First-principles data

- hexagonal ReS₈W₃ in #187: PBE+D3(BJ) density 7.972 g/cm³, mean distance to the nearest neighbour 2.404 Å, lattice constant a 3.150 Å, lattice constant c 24.10 Å, mean distance from the Re site to its 6 nearest neighbours 2.395 Å
- trigonal Ag₂Au₃Pt₄Sn₃ in #164: GGA-PBEsol density 15.45 g/cm³, mean distance to the nearest neighbour 2.753 Å, lattice constant a 4.586 Å, lattice constant c 11.46 Å, mean distance from the Pt site to its first shell of neighbours 2.934 Å